otherwise clean, 2×1-reconstructed silicon(001), reaction AlCl2* → AlCl* + Cl* (decomposition of an adsorbed fragment; the group's Cl moves to a surface Si atom that is three or more bonds from its site) at neighbouring atoms of two dimers in one row (Si-AlCl2 and Si-Cl), A_cell = 2.36 nm² | r2SCAN+rVV10 (remark: the surface rearranged as it relaxed) | length of the new chlorine–silicon bond in the reaction product 2.08 Å
α-cristobalite SiO₂(101) with 4.9 NH₂ per nm², etch step (*O)SiF3 + HF(g) + NH3(g) → *OH + NH3(g) + SiF4(g) (HF breaking the last Si-O back bond, with NH3 as the proton's relay; once the site has reacted with 2 HF), A_cell = 1.63 nm² | HSE06-D3(BJ)//r2SCAN+rVV10 (remark: r2SCAN+rVV10 missed its lab check on barriers; a better way to the gas may need less; the surface is metastable, as it has a lower form) | overall energy barrier (largest increase from any state to a subsequent one, including desorption) 1.76 eV